DFT results

At the r2SCAN+U level, eveite Mn₂(AsO₄)(OH) shows a nearest neighbours (H–O) of 0.97 Å, a nearest neighbours (As–O) of 1.69 Å and a nearest neighbours (Mn–O) of 2.10 Å.
At the DFT-r2SCAN level, tantalum digermanide in I4/mmm, tetragonal shows a nearest neighbours (Ta–Ge) of 2.76 Å.